When AlMe3 adsorbed on bare bixbyite Y2O3(111) (molecular adsorption, coverage 0.52 nm⁻²) is calculated with RPBE-D3//r2SCAN+rVV10 (remark: not checked against measurements; counts from the monomer, though the vapour can be largely dimers), the E_ads (negative for stable adsorption) is -2.46 eV.
We ran RPBE-D3//r2SCAN+rVV10 on SiF4 adsorbed on Si(100)-(2×1), with one F on each dimer atom (coverage 0.85 per nm², intact) (remark: not checked against measurements) and found that its E_ads (negative for stable adsorption) is -0.20 eV.
We ran rev-vdW-DF2 on Cl adatom on Mo(110) already carrying 7.1 N atoms/nm² (periodic surface cell of 1.12 square nanometres) (remark: this method missed its lab check on clean surfaces; the layer rearranges into a higher form than its reference, and a lower one may exist) and found that its adsorption energy (negative values indicate binding) is -3.80 eV and its adsorption energy penalty vs. the clean surface (positive = weaker binding) is 0.62 eV.
We ran RPBE-D3//r2SCAN+rVV10 on Hf(NMe2)4 adsorbed on bare rutile SnO2(110) (molecular adsorption, coverage 0.78 nm⁻²) (remark: not checked against measurements; the gap nearly closes, so it's sensitive to the cell and method; depends on the slab's thickness) and found that its E_ads (negative for stable adsorption) is -3.30 eV.
When PH3 on the monoclinic HfO2(-111) facet, hydroxylated with 2.3 terminal and 2.3 bridging OH per nm² and carrying 2.3 H2O per nm² (molecular adsorption, coverage 0.76 nm⁻²) is calculated with RPBE-D3//r2SCAN+rVV10 (remark: not checked against measurements), the E_ads (negative for stable adsorption) is -0.54 eV.
We ran RPBE-D3//r2SCAN+rVV10 on AlMe2(OiPr) adsorbed on bare MgO(100) (coverage 0.71 per nm², intact) (remark: not checked against measurements; counts from the monomer, though the vapour can be largely dimers) and found that its E_ads (negative for stable adsorption) is -2.56 eV.
We ran vdW-DF2 on SO2 on clean Ru(0001) (molecular adsorption, coverage 0.99 nm⁻²) (remark: the same calculation in r2SCAN+rVV10 missed its lab check) and found that its E_ads (negative for stable adsorption) is -1.66 eV.
When CH3CH2CH3 on the Si-terminated (111) surface of C54-phase TiSi2 is calculated with rev-vdW-DF2 (remark: this method missed its lab check), the adsorption energy (negative values indicate binding) is -0.29 eV and the formation energy (reference species: CH4(g), H2(g)) is 1.04 eV.
When H2Se adsorbed on bare Ir(111) (coverage 0.98 per nm², intact) is calculated with rev-vdW-DF2 (remark: the same calculation in r2SCAN+rVV10 missed its lab check; at best metastable, as a reacted form is lower in r2SCAN+rVV10), the E_ads (negative for stable adsorption) is -1.13 eV.
When Si2H6 on F-terminated monoclinic ZrO2(-111), 18.0 F per nm² (molecular adsorption, coverage 0.75 nm⁻²) is calculated with RPBE-D3//r2SCAN+rVV10 (remark: not checked against measurements; the surface is metastable, as it has a lower form), the E_ads (negative for stable adsorption) is -0.30 eV.
We ran RPA@PBEsol//r2SCAN+rVV10 on HBr on partially silylated alpha-cristobalite SiO2(101) with 2.4 OSiMe3 and 2.4 OH per nm² (molecular adsorption, coverage 0.61 nm⁻²) (remark: not checked against measurements; one of several forms of this termination) and found that its E_ads (negative for stable adsorption) is -0.28 eV.
We ran RPBE//rev-vdW-DF2 on CH2CHOH on Cu(111) (remark: the same calculation in rev-vdW-DF2 missed its lab check) and found that its adsorption energy (negative values indicate binding) is 0.23 eV and its E_form (ref. CH4(g), H2O(g), H2(g)) is 3.39 eV.
When the AlCl3 adsorption complex on an isolated two-dimensional MoS2 single layer (molecular adsorption, coverage 0.72 nm⁻²) is calculated with RPA@PBEsol//r2SCAN+rVV10 (remark: not checked against measurements; counts from the monomer, though the vapour can be largely dimers), the E_ads (negative for stable adsorption) is -0.59 eV.
When 1,2,4-triazole adsorbed on bare TiN(100) (coverage 0.86 per nm², intact) is calculated with r2SCAN+rVV10 (remark: this method missed its lab check), the E_ads (negative for stable adsorption) is -1.14 eV.
We ran ωB97M-V//r2SCAN+rVV10 on Pt(MeCp)Me3 adsorbed on bare amorphous InGaZnO4 (coverage 0.86 per nm², intact) (remark: not checked against measurements; one small patch, and a learned potential made the glass) and found that its E_ads (negative for stable adsorption) is -1.50 eV.
We ran r2SCAN+rVV10//rev-vdW-DF2 on MoF4 on the Si-terminated (110) surface of Mo5Si3 (remark: the same calculation in rev-vdW-DF2 missed its lab check) and found that its adsorption energy (negative values indicate binding) is -2.52 eV and its energy of formation from Mo(s), HF(g) and H2(g) is -2.53 eV.